Computed values

* clean (110)-oriented RuAl surface, surface Ru atom (bonded to 6 Al and 4 Ru, and to N of the adsorbate; 0.2 Å above the adsorbate-free surface's top heavy atom) beside intact adsorbed MeNH2, θ = 1.00 nm⁻²: r2SCAN ΔSCF on r2SCAN+rVV10 geometries (remark: its lab check passed, but had no case like this) Ru 3d5/2 CLS relative to the substrate component 0.24 eV, Ru 3d5/2 initial-state shift vs. the substrate line 0.37 eV, final-state term of ΔE_B(Ru 3d5/2) relative to the substrate peak -0.13 eV